compound & space group & case & functional & remark & result \\
\hline
OOH on CH$_{3}$-precovered Ru(0001) (5.9 CH$_{3}$/nm²) & - & surface cell area 1.02 nm² & r²SCAN+rVV10//rev-vdW-DF2 & the same calculation in rev-vdW-DF2 missed its lab check on clean surfaces; an adsorbed state may be short-lived; a bond is so stretched that an adsorbate may be little more than its pieces; includes a transfer of charge that depends on the cell, and is probably overstated & change in adsorption energy from the clean surface (positive if weaker) 0.42 eV \\
low quartz (silicon(IV) oxide) & - & H–P complex ($\mathrm{H_{i}}$–$\mathrm{P_{Si}}$), net magnetization 1 μB (q = -1), 0 μB (q = -2), metastable geometry for q = -1 & HISS & one charge is never the lowest (negative U); the pair isn't bound at some charges; such barriers missed their lab check, and real ones can be far lower & classical capture barrier from the configuration-coordinate curves (electron capture at charge -1) 0.27 eV; Marcus capture barrier (electron capture at charge -1) 0.30 eV; Marcus capture barrier (hole capture at charge -2) 1.97 eV \\
rutile tin(IV) oxide & P4$_{2}$/mnm, No. 136 & Zn on the Sn site, charge +2, spin 2, about C2v symmetry, nucleus: Sn with 6 O at 2.00 to 2.16 Å, 2.16 Å from the atom with the most spin, mean of 2 alike & HSE06 & a lower, rearranged state exists; the isotropic part lacks core polarization & isotropic ¹¹⁹Sn hyperfine coupling a 37.5 MHz; axial ¹¹⁹Sn hyperfine coupling b (A∥ = a + 2b) 1.56 MHz \\
amorphous In-Ga-Zn oxide (In:Ga:Zn = 1:4:1) & - & metal with a share of the trapped electrons at interstitial H (charge -1; with two electrons trapped on metals) & HSE06 ΔSCF on r²SCAN geometries & not checked against measurements; a learned potential made the glass; some sites may ionize in a larger cell; most sites include a lasting rearrangement of the glass; most sites are probably less stable than at charge +1 & scatter (1σ) of the core-level Ga 2p binding-energy shift (over 17 sites where that is Ga) 0.35 eV \\
wurtzite GaN & P63mc & Mn on Ga's site next to interstitial N, charge -1, spin 2, about Cs symmetry, nucleus: Ga with 4 N at 1.85 to 1.94 Å, 3.36 Å from the atom with the most spin, mean of 2 alike & r²SCAN on HSE06 geometries & the isotropic part lacks core polarization; in a test radical the isotropic part was over 25% off the all-electron value & isotropic ⁶⁹Ga hyperfine coupling a 18.8 MHz; axial ⁶⁹Ga hyperfine coupling b (A∥ = a + 2b) 1.04 MHz \\
a-InGaO (In:Ga = 1:1) & - & O atom (bonded to 1 In and 2 Ga at 1.89 to 2.17 Å), melt-quench model no. 8, without defects & r²SCAN with semicore states & such values missed their lab check; a learned potential made the glass; the sign means little, as η is near 1 & quadrupole coupling C_Q of ¹⁷O -4.33 MHz \\
Be on Nb's site in amorphous NbN & - & mean over sites & r2SCAN & a learned potential made the glass & magnetic moment of Be 0 μB; distance from Be to its nearest atom 1.68 Å \\
4H-carborundum & - & K on the Si site, orientation-averaged, quasicubic silicon position in the 4H lattice, net charge +1, 2 unpaired e⁻, defect conc. 1 x 10^20 cm^-3, free-carrier scattering not included & PBEsol (partly with r²SCAN force constants) + T-matrix and Boltzmann transport & the same calculation in r2SCAN missed its lab check on dopants that give free carriers; the defect's scattering is probably a little low; leaves out scattering by the defect's spin or reorientation; from a small supercell, whose images affect the defect strongly & lattice thermal conductivity at 300 K (with only the defect's force-constant change) 123 W/(m K) \\